First-principles data

MACE-MPA-0 (machine-learned potential) run on 4H-SiC, +4.5% equibiaxial strain in (0001), other strain components zero finished: strain energy per atom = 72.38 meV/atom, average in-plane stress (tensile positive) = 21.83 GPa
DFT (PBE) run on EuFe2PAs (space group I4mm), -0.8% uniaxial strain along [100] finished: unit cell dimension c = 10.77 Å, crystal density = 7.619 g/cm^3, mean nearest-neighbor separation = 2.401 Å, shortest bond length from Eu to its first coordination sphere = 3.133 Å, longest Eu–neighbour distance in the first coordination sphere = 3.883 Å, average strain perpendicular to the loading direction = 0.392 %